{"compound": "K2Cu3As4O12", "space_group": "C2/m", "method": "DFT-r2SCAN", "Pugh's ductility index (B/G)": 1.86, "v_l [km s⁻¹]": 4.43, "transverse sound velocity [km s⁻¹]": 2.48, "average sound speed v_avg [km s⁻¹]": 2.76, "θ_D [K]": 341, "minimum lattice thermal conductivity κ_min [W/m-K]": 0.90}
{"compound": "K₄Ge₉O₂₀", "space_group": "I4₁/a", "method": "DFT-r2SCAN", "mean Bader charge on potassium atoms [e]": 0.88, "mean Bader charge on germanium atoms [e]": 2.52, "mean Bader charge on oxygen atoms [e]": -1.31}
{"compound": "TlAlW₂O₈", "space_group": "P3̄m1", "method": "DFT-r2SCAN", "conduction-band effective mass [m_e]": 4.10}
{"compound": "Ta₅V", "space_group": "Cmcm", "method": "DFT-r2SCAN", "density of states at the Fermi level with spin-orbit coupling [per eV per atom]": 0.49, "atomisation energy per atom including spin-orbit effects [eV atom⁻¹]": 7.00}
{"compound": "Cs4BeSb2", "space_group": "R-3m", "method": "r²SCAN+rVV10", "m_e* (DOS) [m_e]": 0.37, "effective density of states for electrons at room temperature [per cm³]": 5.6e+18, "E_CB2 − E_CB1 [eV]": 0.67, "effective mass of a hole (m*_h) [m_e]": 1.8, "m*_DOS,h [m_e]": 3.6, "N_v at room temperature [per cm³]": 1.7e+20}
{"compound": "Ba3TiMo2O9", "space_group": "C2", "method": "r²SCAN+U", "Pugh's ductility index (B/G)": 1.70, "v_l [km s⁻¹]": 6.77, "transverse sound velocity [km s⁻¹]": 3.89, "average sound speed v_avg [km s⁻¹]": 4.32, "θ_D [K]": 542, "minimum lattice thermal conductivity κ_min [W/m-K]": 1.4}
{"compound": "LaGaAl₂", "space_group": "Amm2", "method": "DFT-r2SCAN", "CIELAB lightness L*": 83, "CIELAB a* (+ red, − green)": 1, "CIE 1976 b* coordinate": 3, "chroma C*": 3}
{"compound": "C₁₂H₁₄N₂OS", "space_group": "P1̄", "method": "r²SCAN+rVV10", "bulk modulus K [GPa]": 12}
{"compound": "Ba3U2VO9", "space_group": "P-3m1", "method": "r²SCAN+U shifted to the HSE06 gap", "calculated absorption threshold measured from the band-gap energy [eV]": 0.20, "direct absorption onset at α = 10 μm⁻¹ [eV]": 1.99, "direct-transition absorption coefficient α(589 nm) [per μm]": 30, "ideal solar conversion efficiency of a 0.5 micron thick PV cell without phonon-assisted absorption [%]": 20.9}
{"compound": "NaCuCdF₆", "space_group": "P3̄1c", "method": "DFT-r2SCAN", "hole effective mass in the ab plane [m_e]": 20, "hole mass parallel to the c-axis [m_e]": 38}
{"compound": "Na4Cr3NpS8", "space_group": "R-3m", "method": "DFT-r2SCAN", "average volume of sodium atoms by Bader partitioning [Å^3]": 9.1, "average volume of chromium atoms by Bader partitioning [Å^3]": 10.4, "average volume of neptunium atoms by Bader partitioning [Å^3]": 18.9, "average volume of sulfur atoms by Bader partitioning [Å^3]": 28.0}
{"compound": "V₃P", "space_group": "I4̄", "method": "DFT-r2SCAN", "average volume of vanadium atoms by Bader partitioning [Å^3]": 11.2, "average volume of phosphorus atoms by Bader partitioning [Å^3]": 17.2}
{"compound": "Y₂Ir₂Zn", "space_group": "C2/c", "method": "DFT-r2SCAN", "elastic constant C46 [GPa]": 11.5}
{"compound": "HfZr₂NiCu₂Al₃", "space_group": "Amm2", "method": "DFT-r2SCAN", "unscreened Drude plasma frequency ħω_p [eV]": 2.44, "smallest eigenvalue of the unscreened plasma frequency tensor [eV]": 1.61, "lowest-energy plasmon [eV]": 15.80, "solar absorptance α_s (opaque) [%]": 43, "luminous transmittance T_lum for a 10 nm thin film [%]": 23, "hyperbolic spectral bandwidth Δ(ħω) [eV]": 0.00}
{"compound": "TaNbGa2", "space_group": "Pmc21", "method": "DFT-r2SCAN", "remark": "metallic, and in good metals electrons carry most of the heat", "Pugh's ductility index (B/G)": 1.85, "v_l [km s⁻¹]": 5.38, "transverse sound velocity [km s⁻¹]": 3.01, "average sound speed v_avg [km s⁻¹]": 3.36, "θ_D [K]": 393, "minimum lattice thermal conductivity κ_min [W/m-K]": 0.98}
{"compound": "Tl₂US₂Br₄", "space_group": "C2/m", "method": "r²SCAN+rVV10", "hole mass along an axis tilted 21° from [101] [m_e]": 2.5, "hole mass along an axis tilted 12° from [101̄] [m_e]": 3.4, "hole effective mass along b [m_e]": 6.0}
{"compound": "Ti4Mn3Co", "space_group": "Pmmm", "method": "DFT-r2SCAN", "wavelength of the reflectance dip [nm]": 480, "reflectance at the local minimum of the reflection spectrum [%]": 46}
{"compound": "In5Bi3", "space_group": "I4/mcm", "method": "r²SCAN+rVV10", "ħω_p [eV]": 4.13, "√⟨v_F²⟩ [×10⁵ m/s]": 5.89, "product of resistivity and mean free path [×10⁻¹⁶ Ω m²]": 18.9, "smallest principal plasma frequency [eV]": 3.79, "largest principal value of ω_p [eV]": 4.29, "resistivity–mean free path product along the best axis [×10⁻¹⁶ Ω m²]": 18.3}
{"compound": "HoErAc₂O₆", "space_group": "P2₁/c", "method": "DFT-r2SCAN", "mean atomic volume [Å³ per atom]": 15.7}
{"compound": "CsCrSn₂Br₈", "space_group": "P1̄", "method": "DFT-HSE06", "calculated minimum vertical gap between the valence and conduction bands [eV]": 2.48, "calculated E_g (with SOC) [eV]": 2.29}
{"compound": "Na3Ca2AuO6", "space_group": "C2/m", "method": "r²SCAN shifted to the HSE06 gap", "n(589 nm) nearly ⊥ ab": 2.10, "refractive index for 589 nm light polarised at an angle of 9° to the a-axis": 2.19, "refractive index at 589 nm for light polarized along b": 2.20}
{"compound": "Cs3NaRe6(CN)6S8", "space_group": "Pmna", "method": "r²SCAN shifted to the HSE06 gap", "direct absorption onset at α = 1 μm⁻¹ [eV]": 3.47, "calculated absorption threshold measured from the band-gap energy [eV]": 0.52, "direct absorption onset at α = 10 μm⁻¹ [eV]": 3.72, "direct-transition absorption coefficient α(589 nm) [per μm]": 0.00, "ideal solar conversion efficiency of a 0.5 micron thick PV cell without phonon-assisted absorption [%]": 1.9}
{"compound": "Sn₃Se₂Cl₂", "space_group": "C2/m", "method": "r²SCAN+rVV10", "ΔE_hull [meV atom⁻¹]": 54, "E_coh per atom [eV atom⁻¹]": 3.37, "mass density [g/cc]": 4.88, "energy of formation including the spin-orbit interaction [eV atom⁻¹]": -0.731}
{"compound": "MgPtSn₂", "space_group": "P2₁/m", "method": "DFT-r2SCAN", "reflectance (λ = 450 nm) [%]": 61, "reflectance (λ = 550 nm) [%]": 61, "reflectance (λ = 633 nm) [%]": 61, "reflectance (λ = 650 nm) [%]": 61}